Simulation summary

PBEsol run on adsorbed Zn cluster of size n = 5 on Mo(110), adsorbed without reacting with the surface (remark: the same calculation in r2SCAN+rVV10 missed its lab check) finished: E_upright/heaped − E_flat = 0.94 eV
r²SCAN-D4//ωB97X-D3(BJ) run on gas-phase protolysis Zr(N(CH₃)₂)4 + HCl → Zr(N(CH₃)₂)3Cl + HN(CH₃)₂ (remark: the same calculation in ωB97M-V missed its lab check on transition metals' reaction enthalpies) finished: enthalpy of reaction at 298 K = -122.4 kJ mol⁻¹
optB88-vdW//rev-vdW-DF2 run on CO loss from adsorbed Ir(hfac)(CO)₂, Ir(hfac)(CO)₂* → Ir(hfac)(CO)* + CO*, on Ir(111) at an B precoverage of 23.0 nm⁻², 1.61 nm² cell, hfac: hexafluoroacetylacetonate (remark: the same calculation in rev-vdW-DF2 missed its lab check on clean surfaces' barriers; the layer has a lower arrangement that the search missed; the surface itself rearranges; the layer rearranges into a higher form than its reference, and a lower one may exist; the search may have missed a lower arrangement of the layer) finished: apparent activation energy relative to the gas-phase reactant = -2.94 eV, ΔETS relative to the clean surface (gas-phase reference for both) = -0.40 eV
r²SCAN+rVV10 run on OH-containing amorphous SiO₂ (OH/Si molar ratio 1/6, cell composition Si₃₆O₇₅H₆), reaction Si-OH + H2S → Si-SH + H2O of one molecule with one Si-OH bond, at one 1.61 Å bond picked as typical, with the attacked Si bonded to 4 O, and the leaving O to 1 H and 1 Si at an angle of 120° to the bond, with the molecule beside it, before it reacts (remark: the glass is a bond-switching model) finished: distance of the departing oxygen atom from the attacked silicon atom = 1.60 angstrom, d(Si–S) between the attacked atom and the S from the molecule = 4.06 angstrom, interatomic distance between the reacting molecule's S and the migrating H = 1.34 angstrom, d(O_leaving–H_transferred) = 3.21 angstrom
r2SCAN run on amorphous oxide with a metal composition of In:Ga:Zn = 3:2:1, In atom (neighbours O at 2.09, 2.12, 2.15, 2.24, 2.28 and 2.30 Å; nearest metal Ga at 3.01 Å), non-defective cell, melt-quench realization 4 (remark: not checked against measurements; a learned potential made the glass) finished: initial-state In 1s core-level shift (CLS) from the mean In binding energy in the defect-free film = -0.19 eV
r²SCAN-D4/SMD//B3LYP-D4 run on OH⁻-mediated Al–Sb bond scission in the AlSb model cluster AlCl₂(H₂O)-SbH₂ in water, 3 extra explicit H2O, [etchant] = 1 M, hydrolysis pathway (remark: this method missed its lab check; the metal has fewer neighbors than in many solids, so may react far more easily than its film; the metal may hold too few waters; ωB97M-V's barriers on metals are below measured ones) finished: maximum Gibbs energy rise from the reactants or any minimum to a later transition state at 25 °C = 21.4 kJ mol⁻¹, log10 of the per-bond transition state theory rate in s⁻¹ at 25 °C in 1 M etchant = 9.1
r²SCAN on HSE06 geometries run on cubic yttrium oxide, vacancy-F pair (Va_{O}–F_{O}), charge 0, spin 1/2, about C1 symmetry, nucleus: Y with 5 O at 2.21 to 2.36 Å, 3.88 Å from the atom with the most spin finished: Voronoi atomic spin population ρ = 0.019 electrons
r²SCAN+rVV10 on rev-vdW-DF2 geometries run on bare monoclinic ZrO2(-111), ordered monolayer of the thiol C11H25NS (R-SH → RS* + H*, R = 11-aminoundecyl, H* on a surface anion), 2.25 molecules per nm², 1 per cell (remark: this kind of calculation missed its lab check; such changes were mostly too negative) finished: work function shift ΔΦ on coating (vacuum-level step, excluding band bending) = -1.36 eV
binary-encounter-Bethe (BEB) theory on G0W0 levels//ωB97X-D3(BJ) run on gaseous SiF2I, name: difluoroiodosilyl radical (remark: not checked against measurements) finished: total ionisation cross section σ_ion for 10 eV electrons = 0.0377 Å², total ionisation cross section σ_ion for 12 eV electrons = 0.612 Å², total ionisation cross section σ_ion for 15 eV electrons = 1.87 Å², total ionisation cross section σ_ion for 20 eV electrons = 3.94 Å², total ionisation cross section σ_ion for 30 eV electrons = 7.01 Å², total ionisation cross section σ_ion for 50 eV electrons = 9.34 Å²
r2SCAN run on HfC (space group Fm-3m), dissolved Cd, rich limits set by the pure elements or spontaneous vacancies, ignoring other compounds (remark: this method missed its lab check) finished: activation energy for C-vacancy-mediated diffusion at equilibrium under Hf-rich conditions, referenced to the most stable site = 3.73 eV, equilibrium activation energy for diffusion by the C vacancy mechanism, relative to its most stable site (C-rich limit) = 6.30 eV
r²SCAN+rVV10 run on initially unpassivated palladium (111) surface with fluorine adsorbed to an areal density of 3.8 atoms/nm², cell area 0.79 nm² (remark: from a provisional projection; its electronic state is in doubt; r2SCAN+rVV10's magnetism here may be an artefact) finished: mean ICOHP per F–Pd bond for F adsorbed in an fcc hollow and coordinated to 3 Pd = -1.18 eV, ICOBI_avg(F–Pd) for fcc-hollow F adatoms each bound to 3 Pd = 0.15
rev-vdW-DF2 run on SiH₂Cl₂* on Si-terminated CoSi₂(111) precovered by PF₃* at 1.8 nm⁻², A = 1.12 nm² (remark: this method missed its lab check on clean surfaces) finished: adsorption energy (negative values indicate binding) = -0.43 eV, change in adsorption energy relative to the clean surface (positive = weaker binding) = -0.07 eV
r²SCAN+rVV10 run on hydroxylated α-Al2O3(0001), with 15.3 bridging OH per nm², reaction O-Zr(NEtMe)3* + H2O → O-Zr(NEtMe)2(OH)* + HNEtMe (co-reactant's ligand exchange; following O-H* + Zr(NEtMe)4 → O-Zr(NEtMe)3* + HNEtMe; the grafted Zr is bonded to one O and two OH of the surface), 1.37 nm² cell (remark: the saddle covers only part of the step) finished: ZPE contribution to Ea (from the adsorbed state) = -0.01 eV, zero-point correction to ETS − E(separated reactants) = 0.08 eV
CCSD(T)//ωB97X-D3(BJ) run on gas-phase dissociative electron attachment e⁻ + SbCl2(NEt2) → SbCl2 + NEt2⁻ (remark: not checked against measurements) finished: reaction threshold energy from thermochemistry at 0 K = 1.74 eV
RPBE//rev-vdW-DF2 run on the reaction Rh(EtCp)(CO)2* → Rh(cyclo[C(CHCH3)CHCHCHCH])(CO)2* + H* on Rh(111) precovered with 10.2 H per nm², 1.57 nm² cell finished: transition-state energy relative to the adsorbed reactant = 1.01 eV, apparent activation energy relative to the gas-phase reactant = -0.08 eV, ΔETS relative to the clean surface (gas-phase reference for both) = 0.44 eV
HISS run on α-quartz silica, vacancy-P pair (Va_{Si}–P_{Si}), overall spin moment 1 μB when the defect charge is 0, 0 μB when it is -1, metastable arrangement when it is -1 (remark: one vibration describes it poorly; such values missed their lab check) finished: HR factor, q = 0, starting at the q = -1 geometry = 60, effective phonon energy ħΩ in charge state 0, along the 0/-1 configuration coordinate = 32 meV, HR factor, q = -1, starting at the q = 0 geometry = 47, effective phonon energy ħΩ in charge state -1, along the 0/-1 configuration coordinate = 46 meV, PL FWHM (0 K, hole capture, initial charge -1) = 0.64 eV
optB86b-vdW on r²SCAN geometries run on titanium disilicide (space group Cmcm), interstitial Zn (Znᵢ) diffusion, lattice constants a < c < b (remark: not checked against measurements) finished: diffusion barrier along [100] = 1.55 eV, activation energy for migration within the (010) plane = 1.57 eV, activation energy for migration in three dimensions = 2.22 eV, solution energy at the highest saddle point, relative to bulk Zn = 5.12 eV
r2SCAN run on non-crystalline In-Ga oxide of metal composition In:Ga = 3:1, Ga atom (bonded to 4 O; 3.68 Å from the defect) at interstitial H (charge -1; as a hydroxyl; nearest metals Ga at 2.7 Å, Ga at 2.7 Å, In at 2.8 Å, In at 2.8 Å and Ga at 3.2 Å) (remark: not checked against measurements; a learned potential made the glass; metals trap two of the electrons, and in HSE06 such forms are almost never as stable as charge +1; includes a lasting rearrangement of the glass; without the cell's charged background, about 0.2 eV higher per unit of positive charge; with the core hole its sign may differ) finished: initial-state Ga 1s core-level shift (CLS) from the mean Ga binding energy in the defect-free film = 0.06 eV, initial-state Ga 1s core-level shift (CLS) from the same atom's binding energy in the pristine structure = -0.01 eV
r2SCAN run on anatase TiO₂ (I41/amd) containing 4.6×10²⁰ cm⁻³ substitutional F on O sites (0.781% site fraction), periodic neutral impurities, r2SCAN lattice of the undoped host, spin-orbit coupling neglected (remark: the same calculation in HSE06 missed its lab check) finished: electron optical mass parallel to c for the rigid-band host at equal carrier concentration = 5.09 m_e, Drude effective mass transverse to the c axis of the dopant-free host with the same number of electrons in rigid bands = 0.541 m_e
HSE06 on r²SCAN geometries run on non-crystalline Ga-Zn oxide of metal composition Ga:Zn = 1:5, O atom (bonded to 1 Ga and 3 Zn; to 1 Ga and 2 Zn without the defect; 2.89 Å from the defect) at an O vacancy holding one H (charge +1; as H on metal; the missing O was bonded to 4 Zn; nearest metals Zn at 1.6 Å, Zn at 2.0 Å, Zn at 2.1 Å, Zn at 2.9 Å and Zn at 3.5 Å) (remark: such values missed their lab check; a learned potential made the glass) finished: C_Q(¹⁷O) = 3.79 MHz
r²SCAN+rVV10 run on In₂S₂Se monolayer, α-In₂Se₃ structure, sulfur-indium-sulfur-indium-selenium from the bottom, vs. polar structure (tetrahedral metal below), oppositely polarized structure, lattice relaxed separately (remark: not checked against measurements) finished: energy measured from that of the polar configuration = -0.97 meV per 5-atom cell
r2SCAN run on zinc-blende gallium phosphide, Nb substitutional on Ga, most stable geometry for each charge state (remark: not checked against measurements) finished: relaxation volume in charge state 0 = 7.8 Å³, slope of the defect formation energy versus biaxial strain in the (001) plane (tensile positive) for charge state 0 = -49 meV/%, strain derivative of the defect formation energy under uniaxial tension along [110], charge state 0 = -24 meV/%
HSE06 run on 4H-silicon carbide (space group P6₃mc), Si-Mg pair (Si_{C}–Mg_{Si}), on the quasi-cubic site of C and the quasi-cubic site of Si, net spin 0 μB at charge 0 and 1 μB at charge -1 (remark: such barriers missed their lab check, and real ones can be far lower) finished: classical electron-capture energy barrier from the crossing of the configuration-coordinate curves, initial charge 0 = 1.10 eV, electron capture barrier from Marcus theory (initial charge state 0) = 1.19 eV, ΔEb for hole capture, q = -1 (classical, from potential energy curves along the configuration coordinate) = 1.36 eV, Marcus activation energy for hole capture by the defect in charge state -1 = 0.86 eV
optB88-vdW//rev-vdW-DF2 run on cleavage of chlorine from surface-bound Al(CH₂CHCH₂)Cl, with Al(CH₂CHCH₂) and Cl both staying adsorbed, on Ni₂Al₃(101̄1) terminated by aluminum (remark: the same calculation in rev-vdW-DF2 missed its lab check) finished: transition-state energy relative to the adsorbed reactant = 0.22 eV
HISS run on zinc-blende InP (space group F-43m), Ag on In's site, net spin 1 μB at charge -1 and 0 μB at charge -2 (remark: such values missed their lab check) finished: FWHM at 0 K of the luminescence from electron capture by a centre of charge -1 = 0.14 eV, PL FWHM (0 K, hole capture, initial charge -2) = 0.12 eV
HSE06 run on hexagonal gallium nitride, vacancy-S pair (Va_{Ga}–S_{N}), charge +1, spin 3/2, about C3v symmetry, nucleus: Ga with 4 N at 1.94 to 1.95 Å, 3.49 Å from the atom with the most spin, mean of 3 alike (remark: the ground state is unsure; the isotropic part lacks core polarization) finished: ⁶⁹Ga isotropic hyperfine coupling = -2.32 MHz, Ga-69 dipolar hyperfine constant A_dip (A∥ = A_iso + 2A_dip) = 0.19 MHz
PBEsol ΔSCF on r²SCAN+rVV10 geometries run on fluorine-terminated anatase TiO₂(101) (5.2 terminal F/nm², 5.2 bridging F/nm²), O atom (bonded to C, and to Ti of the surface) of intact adsorbed HCOOH, coverage 0.86 × 10¹⁴ cm⁻² (remark: its lab check passed, but had no case like this) finished: O 1s BE (vs. E_vac of the adsorbate-free surface, one-point calibration to experiment) = 539.33 eV, ΔEB(O 1s) relative to the substrate line = 2.07 eV
LAK on r²SCAN geometries run on non-crystalline In-Zn oxide of metal composition In:Zn = 1:1, O atom (bonded to 3 In and 1 Zn; 1.84 Å from the defect) at interstitial H (charge -1; as a hydroxyl; nearest metals Zn at 2.5 Å, Zn at 2.7 Å, In at 2.8 Å, In at 2.8 Å and In at 3.0 Å) (remark: such values missed their lab check; a learned potential made the glass; it may ionize in a larger cell; metals trap two of the electrons, and in HSE06 such forms are almost never as stable as charge +1) finished: C_Q(¹⁷O) = -1.77 MHz
PBE0-D3(BJ)//ωB97X-D3(BJ) run on metathesis reaction Ta(CH₃O)₂(CH₃)₃ + Al(CH₃)₃ → Ta(CH₃O)(CH₃)₄ + Al(CH₃O)(CH₃)₂ in the gas phase (remark: not checked against measurements; the saddle lies below the separated products) finished: singlet TS enthalpy relative to isolated reactants (T = 298 K) = 15.3 kJ mol⁻¹
PBEsol on HSE06 geometries run on diamond-cubic germanium, Ti interstitial, at the measured lattice, charge +1, spin 3/2, about Td symmetry, nucleus: Ti with 10 Ge at 2.57 to 2.88 Å, part of the defect and with the most spin (remark: transition-metal guests' couplings missed their lab check; the orbital term is left out, and may be large) finished: dipolar hyperfine constant T for ⁴⁷Ti (A∥ = a_iso + 2T) = 0.00 MHz
LAK with a full core hole on r²SCAN geometries run on amorphous oxide with a metal composition of In:Ga:Zn = 10:1:1, O atom (neighbours Ga at 1.86 Å (which has 4 O), In at 2.03 Å (5 O), In at 2.10 Å (6 O)), no defects, quench #7, broadening = 1 eV, energy calibrated to expt. ZnO peak (remark: such values missed their lab check; a learned potential made the glass) finished: oxygen K-edge XAS onset (0.25 Mb cross-section threshold) = 531.60 eV, O K-edge XAS centroid (528–548 eV) = 538.49 eV, energy of the 1st of 2 peaks in the oxygen K-edge X-ray absorption spectrum = 533.5 eV, O K-edge XAS peak position (peak 2 of 2) = 538.7 eV
HSE06 run on Al7BN8 (space group Cm), Pd on Al's site, an ordered alloy, on the 4b site with 4 N neighbours at a mean 1.90 Å finished: FWHM at 300 K of the luminescence from electron capture by a centre of charge 0 = 0.60 eV